## substrate-free ZrO2 film 6 cation layers thick, cut parallel to the (101) plane of the tetragonal P42/nmc crystal, indexed on a 3.6 × 3.6 × 5.2 Å cell, with 2 H2O taken up on each face, doped with 2 Al for Zr and 1 O vacancy per 45 Å² cell, dopants in the second cation layer
r2SCAN+rVV10 results
remark: this method missed its lab check; includes a lasting rearrangement of the host; the doped film is only metastable with the dopants in the middle
dopant segregation energy referenced to the central layers of the film (negative values favour segregation): -0.404 eV per Al